{"compound": "amorphous SiC2.226 (mass density 2.924 g cm⁻³)", "method": "r2SCAN+rVV10", "remark": "a learned potential made the glass", "Young's modulus [GPa]": 318, "mean bond length [Å]": 1.769, "formation energy [eV/atom]": 0.482, "pressure [GPa]": 3.6}
{"compound": "amorphous SiN:H (64 at.% Si, 31 at.% N and 5 at.% H, mass density 2.608 g cm⁻³)", "method": "r2SCAN+rVV10", "remark": "a learned potential made the glass", "Young's modulus [GPa]": 157, "mean coordination": 3.68, "mean bond length [Å]": 2.028, "formation energy [eV/atom]": -0.398, "pressure [GPa]": 0.54}
{"compound": "amorphous SiC0.241N0.611 (mass density 2.894 g cm⁻³)", "method": "r2SCAN+rVV10", "remark": "a learned potential made the glass", "Young's modulus [GPa]": 235, "mean bond length [Å]": 1.903, "formation energy [eV/atom]": -0.477, "pressure [GPa]": -2.0}
{"compound": "amorphous H50Si50 at 1.691 g/cm³", "method": "r2SCAN+rVV10", "remark": "a learned potential made the glass", "Young's modulus [GPa]": 38.8, "mean coordination": 3.98, "mean bond length [Å]": 2.341, "formation energy [eV/atom]": 0.143, "pressure [GPa]": 0.92}
{"compound": "amorphous H50Si34N9B7 at 1.886 g/cm³", "method": "r2SCAN+rVV10", "remark": "a learned potential made the glass", "Young's modulus [GPa]": 60.4, "mean bond length [Å]": 2.039, "formation energy [eV/atom]": -0.0573, "pressure [GPa]": 4.9}
{"compound": "amorphous SiB1.324C0.378 (mass density 2.229 g cm⁻³)", "method": "r2SCAN+rVV10", "remark": "a learned potential made the glass", "Young's modulus [GPa]": 155, "mean bond length [Å]": 1.952, "formation energy [eV/atom]": 0.357, "pressure [GPa]": -6.1}
{"compound": "amorphous SiCO (atomic ratio Si:C:O = 65:25:10, mass density 2.229 g cm⁻³)", "method": "r2SCAN+rVV10", "remark": "a learned potential made the glass", "Young's modulus [GPa]": 118, "mean bond length [Å]": 2.068, "formation energy [eV/atom]": -0.116, "pressure [GPa]": -5.6}
{"compound": "amorphous SiN0.075 (mass density 2.264 g cm⁻³)", "method": "r2SCAN+rVV10", "remark": "a learned potential made the glass", "Young's modulus [GPa]": 115, "mean bond length [Å]": 2.310, "formation energy [eV/atom]": 0.148, "pressure [GPa]": -1.9}